First-principles data

r²SCAN+D3(BJ)-ATM run on CaAg2Zn2 in I4/mmm, neutral Ca vacancy, 25-atom cell finished: D(E) averaged from about 0.4 eV below to about 0.4 eV above E_F = 0.404 states/eV per atom
r²SCAN+D3(BJ) run on Fr₂CuF₅ in P4/mmm, O_{F} (5-fold site), doped with 5% oxygen (remark: doubtful: the cells may differ in a second way, such as a distortion that only some of them made, so their differences needn't come from the stated change) finished: D(E) averaged from about 0.4 eV below to about 0.4 eV above E_F = 0.062 states/eV per atom, spin polarization ratio near the Fermi energy = 38.67 %, total magnetic moment per cell = 5 μ_B, largest atomic spin magnetic moment = 1.203 μ_B
r²SCAN run on NiAs-type PtSn in P63/mmc, Fe substituting for Sn, 1 in 16 finished: D(E) averaged from about 0.4 eV below to about 0.4 eV above E_F = 0.390 states/eV per atom, spin polarization ratio near the Fermi energy = -10.59 %, total magnetic moment per cell = 3.674 μ_B, largest atomic spin magnetic moment = 3.552 μ_B
HSE06 run on PdAu₆ in P4/mmm, Hg_{Au} (10-fold site), 1 out of 24 finished: D(E) averaged from about 0.4 eV below to about 0.4 eV above E_F = 0.229 states/eV per atom
optB88-vdW run on Zr₂Pd₉Ga in P4/mmm, Ti_{Zr}, 1 out of 4 finished: D(E) averaged from about 0.4 eV below to about 0.4 eV above E_F = 0.373 states/eV per atom
PBEsol run on ZrPtAl in P6̄2c, Pd_{Pt} (next to 6 Al and 3 Zr), 1 out of 12 finished: D(E) averaged from about 0.4 eV below to about 0.4 eV above E_F = 0.476 states/eV per atom
PBEsol run on RbUCuS₃ in Cmcm finished: D(E) averaged from about 0.4 eV below to about 0.4 eV above E_F = 0.957 states/eV per atom, spin polarization ratio near the Fermi energy = 97.04 %, largest atomic spin magnetic moment = 1.768 μ_B
PBEsol run on V₂CoOs in P4/mmm finished: D(E) averaged from about 0.4 eV below to about 0.4 eV above E_F = 1.085 states/eV per atom, spin polarization ratio near the Fermi energy = 13.53 %, largest atomic spin magnetic moment = 1.313 μ_B, orbital magnetic moment of the most magnetic element = 0.061 μ_B, energy relative to the composition-weighted average of VCo and VOs in their Pm3̄m forms = -26.09 meV/atom